Calculated properties

PBE predicts that K3GaP2 in C2/c has an electron band mass of 0.33 m_0.
PBE predicts that a neutral silver antisite on the tin site in AgSe2Sn in R-3m (28-atom cell) has a density of states N(E) averaged over approximately E_F ± 0.4 eV of 0.372 states/eV per atom.
LDA predicts that indium replacing calcium in fluorite CaF2 (1 in 8) (remark: doubtful) has a net spin magnetic moment per cell of 0.926 Bohr magnetons and a maximum local spin moment of 0.322 Bohr magnetons.
PBE+D4 predicts that a two-dimensional crystal of BiI2SbSe2 in P2_1/m (2 layers) has a computed electronic band gap of 1.40 eV.
PBE gives the (010) surface plane of CoNiSi2 in Pmc2_1 (11.5 Å film) a density of states N(E) averaged over approximately E_F ± 0.2 eV of 0.498 states/eV per atom.
PBEsol predicts that the (11-20) surface of CuPt-ordered Ga2AsSb in R3m (8.3 Å film) has an E_vac − E_CBM of 4.01 eV.
r2SCAN predicts that the (100) surface plane of Ge2IrNiTi2 in Pmn2_1 (5.8 Å film) has a density of states N(E) averaged over approximately E_F ± 0.2 eV of 0.566 states/eV per atom.
PBEsol predicts that a slab cut parallel to the (100) plane of Mg4O5Zn (about 13 Å thick ({211} on the underlying cubic axes)) has an E_vac − E_CBM of 4.12 eV.